Computed values

When V3Mo3Sn2 [R-3] is calculated with HSE12, the calculated VBM–CBM gap is 0.00 eV.
When Rb2Sn2AsBi [P3m1] is calculated with SevenNet-l3i5 (machine-learned potential), the Hill-averaged shear modulus GH is 6.96 GPa, the Young's modulus (Voigt–Reuss–Hill average) is 18.24 GPa, the elastic stiffness coefficient c11 is 23.97 GPa, the elastic stiffness coefficient c12 is 11.05 GPa, the elastic stiffness coefficient c13 is 11.38 GPa and the elastic stiffness coefficient c33 is 29.01 GPa.